Calculated properties

RPBE//rev-vdW-DF2 predicts that the reaction HI* + Br* → HBr* + I* on Mo(110) precovered with 6.2 I per nm² (slab area 1.12 × 10⁻¹⁴ cm² per cell) (remark: only an estimate, as no saddle converged) has an activation energy Ea (reference: reactants adsorbed separately) of 1.59 eV, a reverse barrier height, Eb,rev, from products at infinite separation on the surface of 1.67 eV and a transition-state destabilization relative to the clean surface, both energies referenced to the gas (positive = less stable) of 3.16 eV.
LAK + defect scattering theory predicts that Si_i in CoSi in P2_13, #198 (after kicking one cobalt atom out of its site) (remark: not checked against measurements; only the initial slope, as a whole at.% may add far less; may not be converged with the cell's size; less reliable, as a host atom has left its site) has a Δρ0/c in the dilute limit of 2270 μΩ cm per at.%.
rev-vdW-DF2 predicts that CH3CH2CH3* → CH3CH2CH2* + H* on Al/Ni-terminated NiAl(110) (remark: this method missed its lab check) has a forward barrier Ea,fwd, referenced to the adsorbed reactant of 1.34 eV and a transition-state energy referenced to the vapor-phase reactant of 1.06 eV.
RPBE//r2SCAN+rVV10 predicts that the reaction 1/2 I2(g) → I(surface) on initially bare Cu(110), after adsorbing 5.6 I per nm² (0.72 nm² cell) (remark: r2SCAN+rVV10 missed its lab check) has an avg. reaction energy, zero to current coverage of -1.33 eV and an average ΔE of reaction over the coverage range from 2.8 per nm² to the present coverage of -1.22 eV.
BEEF-vdW on rev-vdW-DF2 geometries gives an ordered monolayer of the carboxylic acid C19H38O2 (R-COOH → RCOO* + ½ H2, R = octadecyl) on pristine (111) facet of Ag (packing density 3.97 molecules/nm², 2 per supercell) (remark: this kind of calculation missed its lab check; such changes were mostly too negative) a work function difference (coated minus uncoated) of 0.03 eV.
HSE06 hybrid DFT predicts that the C_i-B_Si complex in diamond cubic Si (lowest-energy configuration for each charge state) (remark: a charge isn't stable at this strain) has a change in defect formation energy at -2% biaxial strain in the (001) plane, most favorable orientation, charge state -1, Fermi level at the VBM of -532 meV, a change in defect formation energy at +2% biaxial strain in the (001) plane, most favorable orientation, charge state -1, Fermi level at the VBM of -378 meV and a change in defect formation energy at +1% strain under uniaxial stress along [110] for charge state -1, most favorable orientation, Fermi level at the VBM of -79 meV.
HSE06 hybrid DFT predicts that interstitial hydrogen near the 4H-SiC(0001)/Al2O3 interface (3.7 Å into the amorphous Al2O3 from interface 1, the Si face, (0001), of 4H-SiC against Al2O3, bonded to 1 O at charge +1, bonded to 2 Al at charge -1) (remark: one site in one model; its depth differs with its charge; this method missed its lab check) has a Fermi level above the 4H-SiC VBM at which charge states +1 and -1 have equal formation energy of 2.25 eV, a (+1/-1) level below EC of 4H-SiC of 0.88 eV, a (+1/-1) charge transition level above the VBM of amorphous Al2O3 of 4.21 eV and an E_CBM(a-Al2O3) − ε(+1/-1) of 1.23 eV.
transition-state theory on optB88-vdW//r2SCAN+rVV10 predicts that the reaction Ru(CO)3(tmm·H)* + H2 → RuH(CO)3(tmm·H)* + H* (with that H on an atom that held the fragment, and then RuC7H8O3 leaves to the gas) on amorphous TiO2 with 4.1 OH per nm², carrying the product of O-H* + Ru(tmm)(CO)3 → O-Ru(CO)3(tmm·H)* (1.46 nm² cell, gas at 10 Pa) (remark: not checked against measurements; a lower path may exist; an upper limit; one patch of a glass that a learned potential made) has a log10(net TOF / s⁻¹) at 150 °C, without competing reactions of -10.4, a log10(net TOF / s⁻¹) at 250 °C, without competing reactions of -7.7, a log10(net TOF / s⁻¹) at 350 °C, without competing reactions of -6.0 and a log10(net TOF / s⁻¹) at 450 °C, without competing reactions of -4.7.
r2SCAN meta-GGA gives an O atom (bonded to 1 In, 2 Ga and 1 Zn; 3.46 Å from the defect) at interstitial H (charge -1; as a hydroxyl; nearest metals Zn at 2.4 Å, Zn at 2.5 Å, Ga at 2.5 Å, Ga at 2.5 Å and In at 2.8 Å) in amorphous form of InGaZnO4 (remark: not checked against measurements; a learned potential made the glass; metals trap two of the electrons, and in HSE06 such forms are almost never as stable as charge +1; without the cell's charged background, about 0.2 eV higher per unit of positive charge; with the core hole its sign may differ) an initial-state O 1s core-level shift (CLS) from the mean O binding energy in the defect-free film of 0.31 eV and an O 1s binding energy shift in the initial-state approximation, relative to the same atom without the defect of 0.00 eV.
a collision-limit estimate on ωB97M-V//PBE0-D3(BJ) gives the gas-phase reaction SiF3I → SiF2I + F (remark: not checked against measurements) a maximum possible log10 k∞ at 200 °C, k∞ in s⁻¹ of -54.0, a maximum possible log10 k∞ at 300 °C, k∞ in s⁻¹ of -41.4 and a maximum possible log10 k∞ at 400 °C, k∞ in s⁻¹ of -32.6.
HSE06-D3//r2SCAN+rVV10 predicts that SiHMe3 adsorbed on dried amorphous SiO2, with strained, exposed Si and 1.4 free OH per nm² (coverage 0.69 per nm², reacted: split into SiC3H9 (on O) and H (on Si), 1 Si-H bond opened) (remark: the same calculation in r2SCAN+rVV10 missed its lab check; one small patch, and a learned potential made the glass; the surface is metastable, as it has a lower form; other products may be lower) has a reactive adsorption energy from the gas (negative if exothermic) of -3.27 eV.
r2SCAN with HSE06 band edges gives Ge_Zr in ZrO2 in P4_2/nmc, #137 (optimal growth conditions for doping, Ge at -3.6 eV and Zr at -8.96 eV on a chemical-potential scale where the pure elements are 0) (remark: not checked against measurements) an E_form at the VBM (q = 0) of 0.85 eV, an E_form at the VBM (q = -1) of 5.96 eV, an E_form at the VBM (q = -2) of 9.63 eV and a formation energy with the Fermi level at midgap of 0.85 eV.
scalar-relativistic r2SCAN predicts that the sulfur–tellurium neutral-atom pair in isolation (sulfur projectile, tellurium target at rest, energies in the laboratory system, classical scattering by the repulsive branch of the lowest state identified) (remark: not checked against measurements) has a nuclear stopping cross section per target atom at a projectile energy of 125 eV of 179 eV Å², a nuclear stopping cross section per target atom at a projectile energy of 375 eV of 317 eV Å² and a nuclear stopping cross section per target atom at a projectile energy of 1251 eV of 541 eV Å².
DD-PBE0 on r2SCAN+rVV10 geometries gives rutile TiO2 with 1 Pb for Ti and 2 F for O in 8 formula units (lowest arrangement found, stress-free, space group Imm2) (remark: not checked against measurements) a calculated band-gap energy of 3.20 eV.
DD-RSH-CAM + a hydrogenic model with r2SCAN's band mass gives Na_i in ZB InAs (remark: a lower state may be missing; spin-orbit coupling matters here, and is left out; this method missed its lab check) a transition level ε(0/+) measured from the VBM of 0.53 eV and a transition level ε(0/+) measured down from the CBM of 0.00 eV.
ωB97M-V//ωB97X-D3(BJ) predicts that the gas-phase dissociative electron attachment e⁻ + BMe2(NH2) → BMe2 + NH2⁻ (remark: not checked against measurements) has a thermodynamic energy threshold E_thr at 0 K of 5.21 eV.
DFT (PBEsol) gives arsenic hopping between interstitial positions in wurtzite BeO in P6_3mc, #186 (path: the lowest for long-range travel, charge -1) (remark: a rival form or path lies close; not checked against measurements) a volume of migration, defined as +∂Em/∂p of 0.9 Å³, a strain derivative of the migration barrier for biaxial strain in the (001) plane (tensile positive) of -16 meV/%, a minimum strain derivative of the migration barrier over orientations, uniaxial stress along [100] (tensile strain positive) of -37 meV/% and a max. dE_m/dε over orientations (uniaxial stress ∥ [100], tensile ε > 0) of 13 meV/%.
PBE0-D3(BJ) predicts that gaseous Ti(nBu)Cl3 has a magnitude of the dipole moment of 2.34 D, an orbital energy of the HOMO of -8.13 eV, a calculated ε_LUMO − ε_HOMO of 5.21 eV, a ZPE correction to the electronic energy of 328.2 kJ/mol, a S°_298 of 465 J/(mol K) and a harmonic frequency of the strongest IR band of 504 cm-1.
PBEsol ΔSCF on r2SCAN+rVV10 geometries predicts that an N atom (bonded to 2 C and Mo, and to Ru of the surface; one of 2 alike) of intact adsorbed Mo(NMe2)4 on Ru(0001), with a quarter layer of O in hcp hollows (2×2) (coverage 0.99 per nm²) (remark: not checked against measurements; partly dissociated, with a bond stretched by over 18%) has a core-level N 1s binding-energy shift (relative to N bonded to 2 C and Mo in gaseous Mo(NMe2)4, after adding the adsorbate-free surface's work function) of 0.10 eV.
ωB97X-D3(BJ) predicts that an intermediate of the gas-phase ligand exchange TiF4 + Al(CH3)3 → Ti(CH3)F3 + Al(CH3)2F (singlet, with both the old and the new bonds) has a Ti-F internuclear distance for the bond broken in going from reactants to products of 2.02 Å, a Mayer bond order (MBO) of the Ti–F bond cleaved during the reaction of 0.38, an Al-C internuclear distance for the bond broken in going from reactants to products of 2.21 Å, a Mayer bond order (MBO) of the Al–C bond cleaved during the reaction of 0.42, a Ti-C bond distance (bond that forms during the reaction) of 2.21 Å and a Mayer bond order (MBO) of the Ti–C bond created during the reaction of 0.78.
r2SCAN meta-GGA predicts that Ce-doped polar orthorhombic HfO2 (Pca2₁) with Ce on 6.25% of cation sites (in-plane cell vectors of the polar phase's (001) plane scaled by 0% biaxial strain, own orientation of lowest energy, one special quasi-random Hf30Ce2O64 cell) (remark: not checked against measurements) has a shortest lattice parameter of the pseudocubic cell of 5.058 Å, an intermediate pseudo-cubic cell parameter of 5.089 Å and a pseudocubic long-axis length of 5.268 Å.
r2SCAN+rVV10 gives one HF molecule in Si36N22C28H54 model of a-SiCN:H at 39 at% H (diffusion bottleneck in a single cell, its center 1.91 Å from the closest atom of the guest-free glass, closest contact d(H···H) = 1.88 Å) (remark: the glass is a bond-switching model; for the intact gas, which may also react with the glass) a distance covered in the barrier-crossing hop of 1.8 Å, a largest net host-atom displacement for the hop across the barrier of 0.4 Å, a single-hop migration barrier from the shallower site (coarser settings) of 0.10 eV and an activation energy for that single hop out of the deeper well (coarser computational settings) of 0.44 eV.
B2GP-PLYP-D3(BJ)//ωB97X-D3(BJ) predicts that the gas-phase dissociative ionization e⁻ + ZnEt(OMe) → ZnEt + OCH3⁺ (rearranged) + 2 e⁻ (remark: not checked against measurements) has a thermodynamic energy threshold E_thr at 0 K of 10.84 eV.
r2SCAN-D4//PBE0-D3(BJ) predicts that the gas-phase reaction Al(iPr-amd)I2 → AlHI2 + CH3CH(CH3)NC(CH3)NC(CH3)CH3 (iPr-amd: N,N'-diisopropylacetamidinate) (remark: the same calculation in ωB97M-V missed its lab check on main-group barriers; the saddle lies below the separated products; a bond opens before this saddle, over an unknown barrier) has an activation enthalpy ΔH‡ at 298 K, one step of 172.1 kJ/mol.
ωB97M-V/SMD//B3LYP-D4 predicts that the third intermediate in the aqueous cleavage of the Si-N bond of Si(NH2)3-NHSi(NH2)3 (a cluster model of silicon nitride) by HF (3 further explicit waters, etchant at 1 mol/L, associative path; at this point: adduct) has a Si–N(leaving group) Wiberg bond index of 0.35, a central Si atomic charge (IAO) of 1.77 e, a leaving N atom charge (IAO) of -0.95 e and a Si-F Wiberg bond order (new bond) of 0.49.
HSE06 (relaxed in HSE06) gives O interstitial in amorphous In-Ga-Zn-O (In:Ga:Zn = 5:1:6) (at a site where it rests at charge 0 as a peroxide ion, with O bonded to In at 2.20 Å, In at 2.28 Å, In at 2.55 Å, and O bonded to In at 2.23 Å, In at 2.28 Å, Zn at 2.40 Å) (remark: a learned potential made the glass; not checked against measurements, and a related check on crystals missed; one site in one model; includes a lasting rearrangement of the glass) an effective correlation energy U of -1.37 eV.
r2SCAN-D4//ωB97X-D3(BJ) gives the dissociative (e,2e) ionization of gas-phase TiCl(NH2)3 to NH2⁺ and neutral TiCl(NH2)2 (remark: not checked against measurements) a thermodynamic energy threshold E_thr at 0 K of 14.70 eV.
rev-vdW-DF2 predicts that the PF2 adsorbate on Ir(111) has a sum of net atomic Bader charges over the adsorbate of 0.14 e, a change in work function due to adsorption of one adsorbate per 1.03 nm² of 0.05 eV and a top harmonic vibrational frequency of the adsorbed species of 822 cm-1.
rev-vdW-DF2 predicts that the dissociation of adsorbed PtCl into Pt and Cl adatoms on Si-terminated PtSi(011) (lattice constants b < a < c) (remark: this method missed its lab check; an earlier saddle may be higher) has a forward barrier Ea,fwd, referenced to the adsorbed reactant of 0.41 eV.
r2SCAN+rVV10 predicts that (0001)-oriented wurtzite Al0.75Sc0.25N between shorted (111)-oriented chromium electrodes (8 cation planes thick, ordered alloy with zigzag chains of the rarer cation, bcc Cr strained to fit the film, abrupt single-domain model, at the interface that the polarization points away from) (remark: not checked against measurements; the electrode is strained by up to 7.1%; an electrode reconstructed) has an interfacial separation (outermost film cations to first electrode plane) of 2.24 Å, a corrugation of the electrode plane nearest the film of 0.16 Å, a σ_Bader (electrode half next to the interface) of 3.62 e/nm², an average Bader charge of the film's outermost N atoms of -2.07 e and a largest outward offset of the film's N from its terminal cation layer of 0.82 Å.
rev-vdW-DF2 gives the reaction SiH2N(CH3)2* → SiHN(CH3)2* + H* on Si-terminated ZrSi2(021) (axes c < a < b) a silicon-hydrogen distance in the activated complex (bond being broken) of 2.17 Å, an imaginary frequency of the transition state (magnitude, rigid slab) of 654 cm-1, a net QTAIM charge on the adsorbate in the transition state of -0.41 e and a ΔZPE‡ (forward) of -0.09 eV.
PBEsol (partly with r2SCAN force constants) + T-matrix and Boltzmann transport gives Sn on Al's site in wurtzite AlN in P63mc (charge +1, no free-carrier scattering, 1e20 defects/cm³, averaged over directions) (remark: the same calculation in r2SCAN missed its lab check on dopants that give free carriers; the defect's scattering is probably a little low) a 200 K lattice thermal conductivity of 169 W/m-K, a 400 K lattice thermal conductivity of 100 W/m-K and a 600 K lattice thermal conductivity of 72.1 W/m-K.